DFT results

LDA predicts that Ti6CuAlGa (P-6, #174) (remark: doubtful: it includes the strain energy of another functional's geometry) has an alloy formation enthalpy from the P-62m parent compounds Ti6CuGa2 and Ti6CuAl2 of -0.139 meV/atom.